Computed values

Q: What does PET-OMat-S (machine-learned potential) give for CoNiPt (P3m1)?
A: The compression modulus is 208 GPa.

Q: What does PET-OMat-S (machine-learned potential) give for HfTiN2 (C2/m)?
A: The compression modulus is 251 GPa.

Q: What does rigid-ion Morse (force field) give for O₄SiSn (F4̄3m)?
A: The compression modulus is 97 GPa.

Q: What does r2SCAN meta-GGA give for BrClN₂Th₂ (P2₁/m) ((2+2) SL)?
A: The compression modulus is 66 GPa.

Q: What does SevenNet-0 (machine-learned potential) give for MnCoAs2P2 (P2) (2 + 2 superlattice) (remark: doubtful: it relaxed to a cell whose proportions differ from the given one's by over 8%)?
A: The compression modulus is 136 GPa.

Q: What does PET-OMat-S (machine-learned potential) give for Cl₆CsRbSn (F4̄3m) ((1+1) SL)?
A: The compression modulus is 9 GPa.

Task: estimate the MACE-MPA-0 (machine-learned potential) result for BaO₆SnSrTa (P4/mmm) ((2+2) SL).
Answer: compression modulus 96 GPa

Q: What does r2SCAN meta-GGA give for LaThAg4 (P6/mmm) (1 + 1 superlattice)?
A: The compression modulus is 69 GPa.